crystal	case	functional	remark	result
regular homopolar Ge-Ge bond near the GeO2/Ge(001) interface	1.1 Å into the Ge from interface 1, total charge 0, reaction: Ge-Ge + HCl → Ge-Cl + H-Ge	HSE06	one path at one site in one model; may include a change elsewhere in the stack; not checked against measurements	ΔEIS vs. neutral site + HCl(g) 0.79 eV; ETS − E(site⁰) − E(HCl, gas) 2.75 eV; ΔEFS vs. neutral site + HCl(g) 2.13 eV
ordinary Si-Si bond close to the interface of SiO2 with Si0.5Ge0.5(001) coherently strained to Si	1.6 Å into the Si0.5Ge0.5 from interface 1, total charge 0, reaction: Si-Si + HCl → Si-Cl + H-Si	HSE06	one path at one site in one model; not checked against measurements	ΔEIS vs. neutral site + HCl(g) 0.75 eV; ΔEFS vs. neutral site + HCl(g) 1.28 eV